rhombohedral Ni2FeSbO6 (space group R3) was studied in hybrid DFT (HSE06), where its calculated bandgap equals 3.3 eV.
Within DFT (r2SCAN), monoclinic Zr6P2N (space group C2/m) is found to have a calculated bandgap of 0.0 eV.
rhombohedral TlAgTi4(PO4)6 (space group R-3) was studied in DD-r²SCANH with spin-orbit coupling, where its calculated bandgap equals 5.0 eV.
Within r²SCAN+rVV10, orthorhombic LaIr2B2 (lanthanum iridium boride) (space group Fddd) is found to have a calculated bandgap of 0.0 eV.
Experiment gives CuGaTe2 (I-42d) a band gap of 1.24 eV (300 K, p-type). Within r²SCANh, chalcopyrite copper gallium telluride is found to have a calculated bandgap of 1.3 eV.
Within hybrid DFT (HSE06), cubic ordered Mg0.25Cd0.75O (space group P-43m) is found to have a calculated bandgap of 1.8 eV.
monoclinic NaGeSbO5 (space group C2/c) was studied in DD-r²SCANH with spin-orbit coupling, where its calculated bandgap equals 5.8 eV.
SrSeO4 (space group P21/c) was studied in r²SCAN+rVV10, where its calculated bandgap equals 4.6 eV.
monoclinic ordered CuAlTe0.5Se1.5 (space group C2) was studied in DD-r²SCANH with spin-orbit coupling, where its calculated bandgap equals 2.2 eV.
rhombohedral In2(CN2)3 (space group R-3c) (start: r²SCAN) was studied in GW (G₀W₀@r²SCAN), where its calculated bandgap equals 4.3 eV.
tetragonal Sr2ScCrAsO3 (space group P4/nmm) was studied in hybrid DFT (HSE06), where its calculated bandgap equals 0.0 eV.
monoclinic Zn2Al2S5 (zinc aluminum sulfide) (space group P2_1) was studied in G0W0 with spin-orbit coupling, where its calculated bandgap equals 4.8 eV.